Simulation summary

HSE12s gives the (100) face of tetragonal WTi₃C₄ (I4/mmm) (6.4 Å slab) a density of states within about 0.2 eV of the Fermi level of 0.192 states/eV per atom.
HISS gives the (101̄0) face of trigonal La₂PdAl₆ (P3̄m1) (10.5 Å slab) a density of states within about 0.2 eV of the Fermi level of 0.335 states/eV per atom.
HSE06 predicts that the (110) surface of FeCoGaSi (F-43m) (7.9 Å film) (remark: doubtful: the cells may be in different spin or electronic states, so their differences needn't come from the stated change) has a density of states within about 0.2 eV of the Fermi level of 0.318 states/eV per atom.
PBEsol predicts that the (100) face of beta-BiFeO₃ (5.5 Å slab) (remark: not the ground state) has a density of states within about 0.2 eV of the Fermi level of 0.607 states/eV per atom and a spin polarisation near the Fermi level of -67.34 %.
SOGGA gives tetragonal NbGa (I4₁/amd) a density of states within about 0.2 eV of the Fermi level of 0.296 states/eV per atom.
r2SCAN predicts that the (110) surface of Hf4IrAu (P4/mmm) (9.1 Å film) has a density of states within about 0.2 eV of the Fermi level of 0.712 states/eV per atom.
PBEsol predicts that the (110) face of tetragonal W₅Mo (P4/mmm) (4.5 Å slab) (remark: doubtful) has a density of states within about 0.2 eV of the Fermi level of 0.924 states/eV per atom.
PBEsol predicts that rhombohedral Hf₂S₃ (R3̄) has a density of states within about 0.2 eV of the Fermi level of 0.354 states/eV per atom.
r²SCAN+rVV10 gives the (100) face of orthorhombic NiSnSb (Pmn2₁) (10.3 Å slab) a density of states within about 0.2 eV of the Fermi level of 0.518 states/eV per atom.
HSE06 gives the (112̄0) face of hexagonal Co₃Ag (P6̄m2) (6.4 Å slab) a density of states within about 0.2 eV of the Fermi level of 0.260 states/eV per atom, a spin polarisation near the Fermi level of -27.07 % and a largest spin moment on one atom of 2.137 μB.
LDA gives the (100) face of monoclinic Hf₂CuGe₂ (C2/m) (8.9 Å slab) a density of states within about 0.2 eV of the Fermi level of 0.605 states/eV per atom.
r²SCAN+rVV10 gives the (001) surface of ZrNi4P2 (P42/mnm) (8.9 Å film) a density of states within about 0.2 eV of the Fermi level of 0.727 states/eV per atom.
PBEsol gives trigonal Hf₄CN₃ (P3̄m1) a density of states within about 0.2 eV of the Fermi level of 0.242 states/eV per atom.
TM gives tetragonal Ta₅Mo₂ (I4/mmm) a density of states within about 0.2 eV of the Fermi level of 1.021 states/eV per atom.
AM05 gives the (100) face of tetragonal NiCu₂Al (I4/mmm) (3.5 Å slab) a density of states within about 0.2 eV of the Fermi level of 0.667 states/eV per atom.
PBEsol gives a (101) film of Ta3B2 (about 9 Å thick, with V for the outermost Ta) a density of states within about 0.2 eV of the Fermi level of 0.580 states/eV per atom.